First-principles data

PbFCl-type BaFI, under uniaxial strain of +0.8% in the [100] direction by PBE+D3 => average electron effective mass 0.46 m0
Pb2HfSnO6 (space group I4mm), on the lattice of Pb2HfTiO6 by DFT-PBEsol => average electron effective mass 0.30 m0
FeO6RbZr2 (space group No. 38) by DFT-PBEsol (remark: not the ground state; doubtful) => average electron effective mass 4.49 m0
famatinite-type AlAs4Ga3 by DFT-PBEsol => average electron effective mass 0.05 m0